Calculated properties

Calculations on interstitial O₂ in a-InGaZnO with In:Ga:Zn = 2:1:2 (E_F = E_CBM, with respect to O₂(g), site bordering a void, geometry at charge 0: spin-triplet O₂, both O atoms without metal bonds) with HSE06 (remark: a learned potential made the glass; not checked against measurements, and a related check on crystals missed; without dispersion; one site in one model) yield an energy of formation for charge state 0 of 0.39 eV, an energy of formation for charge state -1 of 0.13 eV and an energy of formation for charge state -2 of 0.32 eV.

Calculations on the first intermediate in the aqueous cleavage of the Si-N bond of Si(NHSiH3)3-NH2 (a cluster model of silicon nitride) by HF with H3O⁺ (3 further explicit waters, etchant at 1 mol/L, its parts already together, associative path; at this point: adduct) with ωB97M-V/SMD//B3LYP-D4 yield a WBI of the Si–N bond to the leaving group of 0.43, an IAO-derived charge of the silicon center of 1.74 e, an IAO charge on the leaving N of -0.77 e and a Si-F Wiberg bond order (new bond) of 0.42.

Calculations on the recoil ejection of OH from the surface of hydroxylated monoclinic HfO2(-111), with 2.3 terminal OH and 2.3 bridging OH per nm² (entire OH fragment knocked perpendicularly away from the surface, initially held by 1 O–Hf bond with its O atom 0.57 Å lower than the highest atom, lateral cell area 1.31 nm², 0 K) with RPBE on r2SCAN geometries (remark: not checked against measurements) yield a ΔE for removal of neutral OH to infinity (all atoms frozen) of 5.52 eV.

Calculations on a single Rh adatom on suspended graphene containing a divacancy with its 4 edge atoms alternately replaced by N and O with HSE06+rVV10 on r2SCAN+rVV10 geometries (remark: not checked against measurements; leaving the opening costs more) yield a through-sheet diffusion barrier from the deepest site of 1.65 eV.